At the LAK on r²SCAN geometries level, an O atom (bonded to 1 In and 2 Ga; 3.21 Å from the defect) at interstitial H (charge -1; as a hydroxyl; nearest metals Zn at 2.2 Å, Zn at 2.4 Å, In at 2.8 Å, Ga at 2.9 Å and Zn at 3.1 Å) in amorphous InGaZnO4 (remark: such values missed their lab check; a learned potential made the glass; metals trap two of the electrons, and in HSE06 such forms are almost never as stable as charge +1; includes a lasting rearrangement of the glass) shows a ¹⁷O quadrupolar coupling constant C_Q of 5.80 MHz.